Computed values

[r²SCAN] HfV₂TiN₂ (space group Pm, monoclinic) (remark: doubtful: the cell's symmetry or starting geometry may have kept it from a lower structure): mean distance between the vanadium site and the 3 closest atoms = 2.011 Å
[r²SCAN] Ta₇VC₄ (space group Pm, monoclinic): mean distance between the vanadium site and the 3 closest atoms = 2.066 Å